Calculated properties

According to HSE06 + Boltzmann transport with a constant relaxation time, CaNi$_{4}$B [P6/mmm, hexagonal] (r²SCAN geometry) (remark: the same calculation in r2SCAN missed its lab check on Hall coefficients for a constant mean free path) has a weak-field ordinary Hall coefficient at 295 K with the magnetic field along the a axis of -2.87 ×10⁻¹⁰ m³/C, an initial slope dρ_H/dB of the ordinary Hall resistivity at 295 K for B ∥ c (negative if electron-like) of 1.13 ×10⁻¹⁰ m³/C and a directional mean of the ordinary Hall coefficient for ω$_{cτ}$ ≪ 1 at 295 K (R$_{H}$ < 0 for electrons) of -1.54 ×10⁻¹⁰ m³/C. According to r2SCAN + Boltzmann transport with a constant mean free path, Ti$_{3}$SiC$_{2}$ MAX phase (r²SCAN geometry) (remark: this method missed its lab check) has a weak-field ordinary Hall coefficient at 295 K with the magnetic field along the a axis of -3.19 ×10⁻¹⁰ m³/C, an initial slope dρ_H/dB of the ordinary Hall resistivity at 295 K for B ∥ c (negative if electron-like) of 2.11 ×10⁻¹⁰ m³/C and a directional mean of the ordinary Hall coefficient for ω$_{cτ}$ ≪ 1 at 295 K (R$_{H}$ < 0 for electrons) of -1.42 ×10⁻¹⁰ m³/C.